DFT results

According to RPBE//r2SCAN+rVV10, the reaction 1/2 Br2(g) → Br(surface) on clean Ru(0001) surface after uptake of 15.9 Br atoms/nm² (periodic surface cell, 0.76 nm² in area) (remark: r2SCAN+rVV10 missed its lab check; a rebuilt layer, which a real surface needn't reach) has an integral reaction energy at this coverage, averaged from zero coverage of -0.61 eV and a coverage-averaged reaction energy, 11.9 nm⁻² → this coverage of 0.23 eV.
At the RPBE//r2SCAN+rVV10 level, the reaction HI(g) → I(surface) + 1/2 H2(g) on initially bare Ag(111), after adsorbing 1.2 I per nm² (0.86 nm² cell) (remark: r2SCAN+rVV10 missed its lab check) shows an integral reaction energy at this coverage, averaged from zero coverage of -0.88 eV.